First-principles data

MACE-MPA-0 (machine-learned potential) gives monoclinic BiSb3Te6 (space group P21/m, No. 11) (remark: doubtful: it relaxed to a cell whose proportions differ from the given one's by over 8%) a ΔEf of -0.15 eV/atom. r²SCAN predicts that orthorhombic AlGaNP(1 1 0) (space group Pmc21, No. 26) (6.1 Å thin film) has an E_vac − E_CBM of 3.12 eV. r²SCAN gives rhombohedral As6Os5Ru4 (space group R3, No. 146) a crystallographic density Dx of 13.00 g/cc, an avg. NN distance rNN of 2.431 angstrom, a cell parameter a of 6.906 angstrom, a cell length c of 16.75 angstrom, an average distance from Ru to its 4 nearest neighbors of 2.402 angstrom and an average distance from Os to its 4 nearest neighbors of 2.534 angstrom. PBEsol+DMFT predicts that NbPt3Ni8 (space group P3m1) has a maximum long-time d-shell magnetic moment in the paramagnetic phase of 0.400 μB and an instantaneous d-shell moment (maximum over sites) of 1.743 μB. vdW-DF2 gives neutral antisite Bi on the Na sublattice (site 1 of 2) in monoclinic BiInNa2Se4 (space group P2/m, No. 10) (32-atom supercell, referenced to the pure elements) (remark: doubtful: it includes the strain energy of another functional's geometry) an E_f of 2.43 eV. GGA-PBEsol predicts that a (010) film of S2Si (about 12 Å thick, with tellurium in place of the outermost sulfur) has an E_vac − E_CBM of 3.95 eV. GGA-PBEsol gives monoclinic LaO6Sr2Ta (space group C2/m, No. 12) a mean high-frequency relative permittivity of 4.505 and a zero-frequency electronic refractive index (directional average) of 2.123. r2SCAN+rVV10 predicts that a sheet of tetragonal GaNi5Se2 (space group I4/mmm, No. 139) (2-layer-thick film) has a calculated Eg of 0.00 eV. LDA predicts that the (100) surface of NbTe4 (space group P4/mcc) (13.0 Å film) (remark: doubtful: it includes the strain energy of another functional's geometry) has a surface formation energy of 0.27 J/m^2. WC gives hexagonal Ag12AlGa5 (space group P-62m, No. 189) (remark: doubtful: it includes the strain energy of another functional's geometry) a ΔEf of -0.08 eV/atom. r²SCAN gives Pt4CoNi3Ga4 (space group P-1) a crystallographic density Dx of 13.41 g/cc, an avg. NN distance rNN of 2.553 angstrom, a cell parameter a of 4.549 angstrom, a lattice parameter b of 6.167 angstrom, a cell length c of 6.486 angstrom and an average distance from Ni to its 12 nearest neighbors of 2.664 angstrom. GGA-PBEsol predicts that the (10-10) surface of La6RuSn2 (space group P-62m) (21.8 Å film) has a density of states within about 0.2 eV of the Fermi energy of 1.155 states/eV per atom. WC predicts that orthorhombic PdV4(1 0 0) (space group Fmmm, No. 69) (6.1 Å thin film) has a magnetic moment per atom of 0.35 Bohr magnetons per atom. LDA predicts that Pt2BiSe3 (space group R-3m) has a density of states within about 0.4 eV of the Fermi energy of 0.448 states/eV per atom. HSE12s gives a (100) film of AuBaNiSn2 (thickness: approx. 9 Å, indexing: ordered cell, substitution: Si for outermost Sn) a calculated Eg of 0.00 eV. B3LYP gives a substitutional Re impurity at the In site in CuAu-type CuInS2 (substituted fraction x = 1/8) a calculated energy gap between occupied and unoccupied states of 1.059 eV. GGA-PBEsol gives a neutral Te vacancy (site 2 of 3) in monoclinic SSe4Te3Zn8 (space group Pm, No. 6) (32-atom supercell, referenced to the pure elements) an E_f of 2.85 eV. r2SCAN+D3(BJ) gives triclinic GaIn7S4Se4 (space group P1, No. 1) a cell parameter a of 3.902 angstrom, a lattice parameter b of 6.774 angstrom and a cell length c of 17.13 angstrom. r²SCAN predicts that a substitutional Ge impurity at the P site (site 2 of 2) in rhombohedral B2PSb (space group R3m, No. 160) (substituted fraction x = 1/18) (remark: doubtful) has a ΔE_sub of 0.72 eV. r²SCAN gives tetragonal MoRh3Zn2(1 0 1) (space group P4/mmm, No. 123) (5.4 Å thin film) an avg. NN distance rNN of 2.542 angstrom, a slab thickness between the outermost nuclei of 4.787 angstrom and a shortest interatomic distance d_min of 2.502 angstrom. r²SCAN predicts that a (110) film of MoPtPd (about 11 Å thick (on the ordered crystal's own axes), with Ni for the outermost Pd) has an E_vac − EF of 5.11 eV. GGA-PBEsol gives rhombohedral ordered In0.4Al0.6P (space group R3m, No. 160) a B0 of 78 GPa. HSE06 predicts that the (100) surface of La2FeAlO6 (space group I4/m) (10.8 Å film) (remark: not the ground state) has a calculated Eg of 3.35 eV. r²SCAN gives tetragonal Ga4HfV2(1 0 1) (space group I4/mmm, No. 139) (8.0 Å thin film) an avg. NN distance rNN of 2.541 angstrom, a slab thickness between the outermost nuclei of 6.521 angstrom and a shortest interatomic distance d_min of 2.369 angstrom. MS-B86bl predicts that tetragonal AuGa2Pt2(1 0 0) (space group P4/mbm, No. 127) (11.1 Å thin film) has a calculated Eg of 0.00 eV. HSE06@PBE gives a neutral Te vacancy in orthorhombic Cd4SSeTe2 (space group Pmm2, No. 25) (32 atoms per supercell) a calculated maximum bandgap in the neighbourhood of the Fermi energy of 1.670 eV and a calculated energy gap between occupied and unoccupied states of 1.670 eV. HSE06 gives a (100) film of AuCuZr (about 8 Å thick, with platinum in place of the outermost gold) a calculated Eg of 0.00 eV. r²SCAN gives trigonal Al2NiTi (space group P3m1, No. 156) a volume of 14.4 Å3/atom. BLYP gives rhombohedral P3RbZn4 (space group R-3m, No. 166) a calculated maximum bandgap in the neighbourhood of the Fermi energy of 0.427 eV and a calculated energy gap between occupied and unoccupied states of 0.427 eV. HSE06 predicts that a neutral O vacancy in cubic Cu6NbO8 (space group Fm-3m, No. 225) (30 atoms per supercell) has a density of states within about 0.4 eV of the Fermi energy of 0.236 states/eV per atom. r2SCAN+D3(BJ) gives a substitutional Ag impurity at the Ca site in β-Ca3N2 (substituted fraction x = 1/18) a net μ_spin per cell of 1 μB and a maximum site-projected spin moment of 0.207 μB. HSE03 gives SnPt2STe5 (space group Cm) a density of states within about 0.4 eV of the Fermi energy of 0.218 states/eV per atom.